transition-state theory on HSE06-D3(BJ)//r2SCAN+rVV10 predicts that hexamethyldisilazane adsorbed on methylated a-SiO2 (SiOCH model) with 2.8 Si-CH3 and 1.4 OH per nm² (1.45 nm² periodic slab model) (remark: not checked against measurements; one patch of a glass that a learned potential made; the slab may have a lower form) has an Arrhenius activation energy of molecular desorption at 250 °C of 1.04 eV, a log10 of the first-order rate constant for molecular desorption in s⁻¹ at 150 °C of 6.4, a log10 of the first-order rate constant for molecular desorption in s⁻¹ at 250 °C of 8.8, a log10 of the first-order rate constant for molecular desorption in s⁻¹ at 350 °C of 10.4 and a log10 of the first-order rate constant for molecular desorption in s⁻¹ at 450 °C of 11.5.